DFT results

With r²SCAN+rVV10, we obtain for Cs2SnSe3 (C2/m) a calculated band gap of 2.21 eV.
Calculations on Hf2GeSiO8 (I-4) with r2SCAN meta-GGA (remark: without LO-TO splitting) yield a highest-frequency Γ mode without LO–TO splitting of 866 cm^-1.